r2SCAN+rVV10 run on (010)-oriented LaY₅Sb₆ surface in C2/m, monoclinic, 13.1 Å thick film finished: WF = 4.05 eV
AM05 run on fergusonite LaNbO4 in C2/c, Lu substituting for Nb, 1 in 4 (remark: doubtful: it includes the strain energy of another functional's geometry) finished: substitutional energy = 3.25 eV
PBEsol run on Zn2Ga in I4/mmm, neutral Zn vacancy, 27-atom cell, Ga-rich finished: energy of formation = 0.31 eV
optB86b-vdW run on Ti₅Pt₅Ge₃Si₂ in R3m, rhombohedral, Au-on-Pt substitution (site 2 of 5), x_Au = 20% (remark: doubtful: the moment doesn't fit the electron count, so bands are partly filled on this k-mesh) finished: total magnetic moment per cell = 0.781 Bohr magnetons, largest atomic spin magnetic moment = 0.539 Bohr magnetons
PBEsol run on Ta₈W in I4/mmm, tetragonal, neutral Ta-site vacancy (8-fold site), supercell of 27 atoms finished: electronic density of states near the Fermi level (within about 0.4 eV) = 1.166 states/eV per atom
rVV10 run on Li₃Ca₃Zn₅Sn in Imm2, orthorhombic (remark: doubtful: it includes the strain energy of another functional's geometry) finished: Ca₆Zn₅Sn–Li₆Zn₅Sn mixing energy (Immm endmembers as reference) = 50.49 meV atom⁻¹
PET-OMat-S (machine-learned potential) run on BaMgZn₂Ga₂ in P3̄m1, trigonal, neutral Ga-site vacancy, 24-atom cell, chemical potentials of the pure elements finished: energy of formation = 1.00 eV
HSE06@PBE run on Rb₂NaYCl₆ in Fm3̄m, cubic finished: calculated band gap = 6.45 eV
PBEsol run on UCuAs₂ in P4/nmm, tetragonal, Ni-on-Cu substitution, 1-in-8 replacement finished: substitutional energy = -0.67 eV
r2SCAN run on PbS in P6₃/mmc, hexagonal, Sn-on-Pb substitution, 1-in-18 replacement finished: substitutional energy = 0.62 eV
r2SCAN run on ScZr₃Sn₂ in P4̄m2, tetragonal, Sb-on-Sn substitution, 1-in-8 replacement finished: a-axis length = 4.174 Å, c = 7.924 Å, average distance from the impurity site to the 9 nearest atoms = 3.009 Å, per-atom volume change ΔV/V0 = -0.329 %
PBEsol+D3 run on (110)-oriented AgZnTe₂ surface in I4̄2d, tetragonal, 4.4 Å thick film (remark: doubtful: it includes the strain energy of another functional's geometry) finished: surface energy per unit area = 0.54 J m⁻²
BEEF-vdW run on (0001)-oriented Fe surface in R3̄m, rhombohedral, 3.9 Å thick film finished: surface energy per unit area = 2.76 J m⁻² [observed: Fe (phase not stated): mean surface energy 1.95 J/m² (crystal-vapour)]
PBEsol run on Ir₄Al, thin film exposing the (100) face, thickness ≈ 9 Å, indexed as {310} in the underlying cubic cell, Co substituted for the outermost Ir finished: average nearest-neighbor distance ⟨dNN⟩ = 2.573 Å, distance between the outermost atomic planes = 7.898 Å, distance from a substituted site to the nearest host atom in the film = 2.452 Å
r2SCAN run on BaGaAl in P4/nmm finished: a-axis length = 4.479 Å, c = 8.356 Å, theoretical density = 4.637 g/cc, average nearest-neighbor distance ⟨dNN⟩ = 2.938 Å, closest atom–atom distance = 2.728 Å
PET-OMat-S (machine-learned potential) run on MoFeRhNi in I4̄m2, tetragonal (remark: without LO-TO splitting) finished: highest-frequency Γ mode without LO–TO splitting = 246 cm^-1